DFT results

formula, space group, case, method, result
ZnGaGeN3, C2221, "temperature: 300, carriers: electrons, doping: 19", r2SCAN, AMSET peak σS² along the most favourable axis divided by σS² along the least favourable axis at equal n-type doping and 300 K 1.1; peak n-type ZT at 300 K with an assumed lattice thermal conductivity 0.18; deformation potential constant E1 for electrons 6.7 eV; ε_inf specified in the AMSET settings 5.6; zero-frequency dielectric constant ε(0) given to AMSET 10.1; effective PO phonon energy ħω_PO 84 meV
AuInO2, R-3m, "temperature: 300, carriers: electrons, doping: 19", r2SCAN, AMSET peak σS² along the most favourable axis divided by σS² along the least favourable axis at equal n-type doping and 300 K 1.1; peak n-type ZT at 300 K with an assumed lattice thermal conductivity 0.15; deformation potential constant E1 for electrons 7.2 eV; ε_inf specified in the AMSET settings 5.8; zero-frequency dielectric constant ε(0) given to AMSET 9.1